First-principles data

Crystal; Symmetry; Case; Theory; Remark; Result
Ag4CuIn; P3m1; (11-20) surface plane, 5.9 Å film; r²SCAN; doubtful; density of states within about 0.2 eV of the Fermi energy 0.355 states/eV per atom
La2GaTe; R-3m; (11-20) surface plane, 10.8 Å film; SCAN+rVV10; -; density of states within about 0.2 eV of the Fermi energy 0.648 states/eV per atom
γ-CuTi-type TiAg; -; (101) surface plane, 8.1 Å film; r2SCAN+SOC; doubtful; density of states within about 0.2 eV of the Fermi energy 0.833 states/eV per atom
TiRu3RhAl3; P4mm; -; r²SCAN; doubtful; density of states within about 0.2 eV of the Fermi energy 0.557 states/eV per atom
Sc2Co2Zn; Immm; (100) surface, 9.8 Å film; vdW-DF2; -; density of states within about 0.2 eV of the Fermi energy 0.741 states/eV per atom
EuIrSn2; Cmcm; -; r²SCAN; -; "density of states within about 0.2 eV of the Fermi energy 1.214 states/eV per atom; electron spin polarization in an energy window around EF 72.40 %; highest spin magnetic moment among all atomic sites 6.461 μ_B"
NbRu5; Cmmm; -; optB86b-vdW; -; density of states within about 0.2 eV of the Fermi energy 1.065 states/eV per atom
PdZn3; Pm-3m; -; r²SCAN; -; "density of states within about 0.2 eV of the Fermi energy 0.272 states/eV per atom; mean carrier speed at the Fermi energy 12.29 10⁵ m/s"
TaPd3; Pmmn; (001) surface, 14.5 Å film; optB88-vdW; -; density of states within about 0.2 eV of the Fermi energy 0.548 states/eV per atom
Zr2N; P-3m1; (10-10) surface, 5.6 Å film; DFT-LDA; -; density of states within about 0.2 eV of the Fermi energy 1.233 states/eV per atom
CoNi5; P2/m; -; GGA-PBEsol; -; "density of states within about 0.2 eV of the Fermi energy 1.375 states/eV per atom; electron spin polarization in an energy window around EF -76.27 %; highest spin magnetic moment among all atomic sites 1.691 μ_B"
CaYAuGe; F-43m; (110) surface plane, 7.5 Å film; r2SCAN+SOC; doubtful; density of states within about 0.2 eV of the Fermi energy 0.231 states/eV per atom
PuSi; Pnma; (001) surface, 11.2 Å film; r²SCAN; -; "density of states within about 0.2 eV of the Fermi energy 0.865 states/eV per atom; electron spin polarization in an energy window around EF 68.93 %; highest spin magnetic moment among all atomic sites 5.537 μ_B"
Zr3NbGa2C2; P3m1; (11-20) surface plane, 4.9 Å film; GGA-PBEsol; -; density of states within about 0.2 eV of the Fermi energy 0.692 states/eV per atom
ZrCoGe; P4/nmm; (100) surface plane, 5.7 Å film; MS0; -; density of states within about 0.2 eV of the Fermi energy 0.634 states/eV per atom
SrPt2CuSi2; P-3m1; -; r²SCAN; -; density of states within about 0.2 eV of the Fermi energy 0.328 states/eV per atom